Simulation summary

polar o-phase (Pca21) HfO2 (101) film with 8 layers of metal ions and vacuum on both sides, polar axis: c, adsorbed HCl: 3 per face, cell area: 36 Å²; r2SCAN on r2SCAN+rVV10 geometries (remark: not checked against measurements); energy of the crystal that it was cut from relative to the bulk monoclinic (P21/c) phase: 61.7 meV per cation
OH-terminated α-cristobalite SiO2(101) with 4.9 single Si-OH groups per nm², band of the O-H stretch of OH bonded to Si (one mode per cell) at the reacting site before the step O-SiMe3* + MoO2Cl2 → O-MoO2Cl* + SiMe3Cl (earlier: SiMe3(NMe2) binds at O-H and loses NMe2 as HNMe2), supercell cross-section 1.6 nm²; r2SCAN+rVV10 (remark: such values missed their lab check in r2SCAN+rVV10); harmonic wavenumber: 3783 cm-1; anharmonic wavenumber (Morse estimate): 3594 cm-1; harmonic wavenumber with D in place of H: 2755 cm-1